Task: estimate the HISS result for MgZrCu in P4/nmm.
Answer: mean density of states in a window of roughly ±0.2 eV centred on EF 0.283 states/eV per atom

Q: What does vdW-DF-cx give for Hf₂Ti₂MoIr₃ in I4̄m2 ((001)-plane biaxial strain: +1%) (remark: doubtful: the average over energy may be far from the value at the Fermi level itself, and can even change the other way)?
A: The mean density of states in a window of roughly ±0.2 eV centred on EF is 0.482 states/eV per atom.

Task: estimate the GGA-PBEsol result for Cr₃C₂ in Cmcm ((001)-plane biaxial strain: +3%).
Answer: mean density of states in a window of roughly ±0.2 eV centred on EF 0.734 states/eV per atom, energy relative to the unstrained structure 26.65 meV atom⁻¹ and half-trace of the in-plane stress tensor (compression negative) 16.00 GPa

Task: estimate the r²SCAN result for NpAu₂Sn₂ in I4/mmm (remark: not the ground state).
Answer: mean density of states in a window of roughly ±0.2 eV centred on EF 0.316 states/eV per atom, spin polarisation of the electronic states near the Fermi level 8.55 % and maximum local spin moment 4.048 Bohr magnetons

Q: What does LAK give for ScPtAuCu in Pmmm (+2.25% biaxial strain in (001), no Poisson relaxation)?
A: The mean density of states in a window of roughly ±0.2 eV centred on EF is 0.626 states/eV per atom and the mean Fermi velocity ⟨vF⟩ is 4.314 10⁵ m/s.

Q: What does HISS give for UAsTe in P4/nmm?
A: The mean density of states in a window of roughly ±0.2 eV centred on EF is 0.251 states/eV per atom, the spin polarisation of the electronic states near the Fermi level is 23.36 % and the maximum local spin moment is 2.013 Bohr magnetons.
As measured, UAsTe (UGeTe type, I4/mmm) has an ordered moment of 1.6 μB (for U).

Q: What does HSE06 give for Ba₂TaGeO₆ in P4/mmm (in the unit cell of Ba₂TaSnO₆)?
A: The mean density of states in a window of roughly ±0.2 eV centred on EF is 0.070 states/eV per atom, the G_Hill is 72.95 GPa, the VRH Young's modulus is 169.6 GPa, the C11 is 219.3 GPa, the C12 is 62.15 GPa and the C13 is 40.50 GPa.

Task: estimate the r²SCAN result for Ca2Ir2Al in Immm (+0.75% uniaxial strain along [001]).
Answer: mean density of states in a window of roughly ±0.2 eV centred on EF 0.405 states/eV per atom, energy relative to the unstrained structure 0.347 meV atom⁻¹ and uniaxial stress σ (positive in tension) 0.800 GPa